Calculated properties

Calculations on a S atom occupying an O lattice site next to a Ba atom occupying a Hf lattice site (SO–BaHf) in monoclinic HfO2 [P21/c, no. 14] (charge +1, spin 1/2, on the O site with 3 Hf at a mean 2.08 Å, about C1 symmetry, nucleus: Ba with 7 O at 2.34 to 3.36 Å and 1 S at 2.84 Å, part of the defect, 2.84 Å from the atom with the most spin) with DD-PBE0 on HSE06 geometries (remark: this charge is never the stable one) yield a net spin on the atom (in its Voronoi cell) of 0.025 electrons.

Calculations on the recoil ejection of MoH from the surface of H-modified Mo(110) (3.6 H nm⁻² added to the bare surface) (kick along the outward normal to the group MoH as a whole with ligands that it shared with its neighbours, which has 10 Mo-Mo and 2 H-Mo bonds to the surface and whose Mo lies 1.07 Å below the highest atom, 0.84 nm² cell at 0 K) with PBEsol on r²SCAN geometries (remark: the same calculation in r2SCAN missed its lab check on differences between elements' cohesive energies) yield a frozen-atom removal energy (to take neutral MoH far away with every atom frozen) of 10.09 eV.

With rev-vdW-DF2, we obtain for dissociation of adsorbed cyclo[CH(SiI3)CHCHCHCH] into adsorbed cyclo[CH(SiI2)CHCHCHCH] and adsorbed I on the Ni/Si-terminated NiSi(010) slab (axis convention b < a < c) a Si-I distance in the transition state (breaking bond) of 3.03 Å, a magnitude of the transition state's imaginary frequency (rigid slab) of 34 cm-1, a net Bader charge on the adsorbate in the transition state of -1.54 e and a zero-point correction to the forward barrier of -0.03 eV.

Calculations on a single Bi atom adsorbed on the distorted bare (100) surface of cubic TaN with r²SCAN+rVV10 (remark: this method missed its lab check on metal adatoms; the slab's magnetism may be an artefact; a soft, vacancy-free slab, unlike the real crystal) yield an adsorption energy from the free atom (negative if bound) of -2.701 eV.

With GGA-PBEsol, we obtain for the band of the O-H stretch of weakly hydrogen-bonded OH bonded to Si (the higher in wavenumber of 2 such; 3 modes per cell) at the reacting site before the step O-H* + MoOCl4 → O-MoOCl3* + HCl on α-cristobalite SiO2(101) with 4.9 single silanols per nm² (1.6 nm² cell) a mean length of the stretching bonds of 0.979 Å.

With r²SCAN, we obtain for a Sn-vacancy complex (VNb–SnNb) in body-centered cubic Nb (in the lowest-energy configuration along its migration path) (remark: a rival form or path lies close; the same calculation in PBEsol missed its lab check) a lowest principal value of the elastic dipole (positive if it expands the crystal) of -7.6 eV, a middle principal value of the elastic dipole (positive if it expands the crystal) of -4.3 eV and a highest principal value of the elastic dipole (positive if it expands the crystal) of -4.3 eV.

Calculations on the band of the antisymmetric N-H stretch of hydrogen-bonded NH2 bonded to Hf and Si (one mode per cell) at the reacting site after the step N-HfCl3* + N2H4 → N-HfCl2(NHNH2)* + HCl (earlier: HfCl4 binds at N-H and loses Cl as HCl) on β-Si3N4(0001) surface terminated with 6.0 NH2 and 6.0 NH per nm² (cell area 1.5 nm²) with r²SCAN+rVV10 (remark: such values missed their lab check in r2SCAN+rVV10; the product may have lower forms; rough for a hydrogen-bonded group) yield an anharmonic wavenumber (Morse estimate) of 3329 cm-1.

With ωB97M-V//ωB97X-D3(BJ), we obtain for the reaction of WBr5 with CH3CH2OH to form W(CH3CH2O)Br4 and HBr in the gas phase (remark: this method missed its lab check on transition metals' reaction enthalpies; strong spin-orbit coupling is left out) a reaction enthalpy at 298 K of -59.5 kJ/mol, a Gibbs energy of reaction at 100 °C and 1 bar of -52.7 kJ/mol, a Gibbs energy of reaction at 200 °C and 1 bar of -50.4 kJ/mol, a Gibbs energy of reaction at 300 °C and 1 bar of -48.2 kJ/mol and a Gibbs energy of reaction at 400 °C and 1 bar of -46.1 kJ/mol.